{"compound": "CdHgSSe", "space_group": "Ima2", "system": "+3% biaxial strain in the (001) plane", "method": "TPSS", "computed bandgap energy [eV]": 0.00}
{"compound": "ordered Pd2AgMg0.5Zn0.5", "space_group": "P4/mmm", "method": "hybrid DFT (HSE06)", "computed bandgap energy [eV]": 0.00}
{"compound": "NaScW2O8", "space_group": "P-3m1", "method": "DFT (r2SCAN)", "computed bandgap energy [eV]": 4.55}
{"compound": "Lu2BiO2", "space_group": "I4/mmm", "system": "at 8 GPa", "method": "hybrid DFT (HSE06)", "computed bandgap energy [eV]": 0.00, "lab value": "Lu2BiO2 (ThCr2Si2 type, I4/mmm) at ambient pressure: band gap = 0 eV (a metal, no gap)"}
{"compound": "Mg2C3", "space_group": "Pnnm", "method": "hybrid DFT (HSE06)", "computed bandgap energy [eV]": 2.45}
{"compound": "ordered GaAlTe2.5Se0.5", "space_group": "P1", "method": "vdW-DF3-opt1", "computed bandgap energy [eV]": 0.69}
{"compound": "HgMg3S3Te", "space_group": "R3m", "system": "on the lattice of HgCd3S3Te", "method": "hybrid DFT (HSE06)", "computed bandgap energy [eV]": 0.88}
{"compound": "MnFe5Tl4", "space_group": "P4/mmm", "method": "optB86b-vdW+SOC", "computed bandgap energy [eV]": 0.00}
{"compound": "Cd5Zn2Se3Te4", "space_group": "Imm2", "system": "on the lattice of Pb5Zn2Se3Te4", "method": "hybrid DFT (HSE06)", "computed bandgap energy [eV]": 0.00}
{"compound": "NaFeAlH6", "space_group": "P312", "system": "-1.5% biaxial strain in the (0001) plane", "method": "hybrid DFT (HSE06)", "computed bandgap energy [eV]": 3.58}
{"compound": "Sr3SnS", "space_group": "Pm-3m", "method": "hybrid DFT (HSE06)", "computed bandgap energy [eV]": 0.41}
{"compound": "Ba3GeAlSn2", "space_group": "Imm2", "system": "-4.5% uniaxial strain along [100]", "method": "HISS", "computed bandgap energy [eV]": 0.00}